substitutional Zn impurity at a lattice site 0.7 Å beneath the (111) surface of Mo by RPBE on rescaled rev-vdW-DF2 geometries (remark: the same calculation in rev-vdW-DF2 missed its lab check on pure metals) => energy to replace one molybdenum atom with zinc using the elemental solids as reservoirs -0.05 eV, segregation energy relative to the equivalent site 5.2 Å below the surface (negative if this site is favored) -1.01 eV
one Cu atom filling a single Al vacancy 4.2 Å beneath the Al/Ni-terminated (110) facet of NiAl by rev-vdW-DF2 (remark: this method missed its lab check on pure metals) => energy to replace one aluminum atom with copper using the elemental solids as reservoirs 1.08 eV
N in place of one Ni atom in the top plane of the ferromagnetic Ni(111) surface, N moves off-site on relaxation by RPBE on rescaled rev-vdW-DF2 geometries (remark: the same calculation in rev-vdW-DF2 missed its lab check on pure metals; metastable, as the impurity lies lower away from the site) => formation energy of substitutional N on the Ni site relative to NH₃(g) − 3/2 H₂(g) and ferromagnetic Ni(s) 2.20 eV, segregation energy relative to the equivalent site 4.0 Å below the surface (negative if this site is favored) -0.78 eV
F in place of one Si atom in the top plane of the Ru/Si-terminated CsCl-type RuSi(110) surface, F moves off-site on relaxation by BEEF-vdW on rescaled rev-vdW-DF2 geometries (remark: the same calculation in rev-vdW-DF2 missed its lab check on pure metals) => substitutional formation energy E_f (μ_F from gaseous HF minus 1/2 H₂, μ_Si from bulk solid Si) 1.18 eV, segregation energy relative to the equivalent site 4.2 Å below the surface (negative if this site is favored) -2.50 eV
substitutional Ta impurity at a lattice site 4.6 Å beneath the (100) surface of W by rev-vdW-DF2 (remark: this method missed its lab check on pure metals) => energy to replace one tungsten atom with tantalum using the elemental solids as reservoirs -0.26 eV
Sn in place of one Ru atom 0.8 Å below the stepped Ru(10-15) surface by BEEF-vdW on rescaled rev-vdW-DF2 geometries (remark: the same calculation in rev-vdW-DF2 missed its lab check on pure metals) => substitution energy E_sub (Sn from solid α-Sn, Ru to solid Ru) -1.38 eV, segregation energy relative to the equivalent site 3.9 Å below the surface (negative if this site is favored) -1.98 eV
substitutional Zn at the Si site 0.4 Å below the Sc-terminated ScSi(010) surface, axes c < a < b by BEEF-vdW on rescaled rev-vdW-DF2 geometries (remark: the same calculation in rev-vdW-DF2 missed its lab check on pure metals) => energy to replace one silicon atom with zinc using the elemental solids as reservoirs 0.78 eV
one Zn atom filling a single Ni vacancy 1.7 Å beneath the Ni/Si-terminated (111) facet of NiSi, b < a < c setting by RPBE on rescaled rev-vdW-DF2 geometries (remark: the same calculation in rev-vdW-DF2 missed its lab check on pure metals; metastable, as the impurity lies lower away from the site) => substitution energy of Zn for Ni relative to solid Zn and ferromagnetic bulk Ni 1.69 eV, segregation energy relative to the equivalent site 4.0 Å below the surface (negative if this site is favored) -0.29 eV
substitutional B atom in the top layer of Al(111), B moves off-site on relaxation by r2SCAN+rVV10 on rescaled rev-vdW-DF2 geometries (remark: the same calculation in rev-vdW-DF2 missed its lab check on pure metals) => substitutional impurity formation energy (μ_B set by gaseous BH₃ minus 3/2 H₂, μ_Al by bulk solid Al) 0.80 eV, segregation energy relative to the equivalent site 4.7 Å below the surface (negative if this site is favored) -0.24 eV
Al substituting for one Si atom at a depth of 1.5 Å in Si-terminated CoSi₂(111) by rev-vdW-DF2 (remark: this method missed its lab check on pure metals; the thin clean slab is slightly more stable with its upper planes slid) => energy to replace one silicon atom with aluminum using the elemental solids as reservoirs 0.14 eV, segregation energy relative to the equivalent site 6.1 Å below the surface (negative if this site is favored) 0.05 eV
B_Ti defect at a depth of 1.0 Å in Si-terminated C49-TiSi₂(021), axes a < c < b, B relaxes off the site by rev-vdW-DF2 (remark: this method missed its lab check on pure metals; the real surface would probably be partly covered by its own adatoms; a host atom moved far off its site; metastable, as a structure with a displaced host atom lies lower) => substitutional impurity formation energy (μ_B set by gaseous BH₃ minus 3/2 H₂, μ_Ti by bulk solid Ti) 2.10 eV
substitutional As at the Ta site 3.3 Å below the Si-terminated TaSi₂(101̄2) surface by r2SCAN+rVV10 on rescaled rev-vdW-DF2 geometries (remark: the same calculation in rev-vdW-DF2 missed its lab check on pure metals; metastable, as a structure with a displaced host atom lies lower) => substitutional impurity formation energy (μ_As set by gaseous AsH₃ minus 3/2 H₂, μ_Ta by bulk solid Ta) 3.75 eV
Si-terminated MnP-type RhSi(011) with S substituted for one Rh atom 3.3 Å below the surface, b < a < c setting by rev-vdW-DF2 (remark: this method missed its lab check on pure metals) => substitution energy ΔE_sub (S reservoir: H₂S gas minus H₂, Rh reservoir: solid Rh) 2.58 eV
one Cl atom filling a single Al vacancy 4.9 Å beneath the Al/Sc-terminated (111) facet of Al₃Sc by RPBE on rescaled rev-vdW-DF2 geometries (remark: the same calculation in rev-vdW-DF2 missed its lab check on pure metals) => substitutional formation energy E_f (μ_Cl from gaseous HCl minus 1/2 H₂, μ_Al from bulk solid Al) 2.09 eV
substitutional Ru at the Si site 0.6 Å below the Co/Si-terminated CoSi(100) surface by r2SCAN+rVV10 on rescaled rev-vdW-DF2 geometries (remark: the same calculation in rev-vdW-DF2 missed its lab check on pure metals; the slab may have a lower magnetic state; the clean slab may be magnetic) => energy to replace one silicon atom with ruthenium using the elemental solids as reservoirs 2.21 eV
C in place of one Si atom 4.4 Å below the Si-terminated tetragonal WSi2(112) surface by BEEF-vdW on rescaled rev-vdW-DF2 geometries (remark: the same calculation in rev-vdW-DF2 missed its lab check on pure metals) => formation energy of substitutional C at the Si site with respect to CH₄(g) − 2 H₂(g) and Si(s) 4.64 eV